Calculated properties

r2SCAN predicts that orthorhombic Cu11Sb3 (Amm2, No. 38) has a density of 9.03 g/cm³, an energy above competing phases of 86 meV/atom, a cohesive energy of 3.52 eV/atom and a states at Fermi level of 0.21 per eV per atom.
r2SCAN+U+rVV10 gives trirutile VTa2O6 a largest atomic moment of 2.13 μB, a magnetisation of 0.00 T and a lead of parallel spins over the best other order of -10 meV per magnetic atom.
r2SCAN predicts that the (100) facet of monoclinic ordered Hf2.5Zr0.5C2 (C2/m, No. 12) has an adsorption energy of F by r2SCAN of -2.755 eV.
r2SCAN predicts that orthorhombic HfC2N4 (Pbcn, No. 60) has a net magnetic moment of 0.00 μB per atom.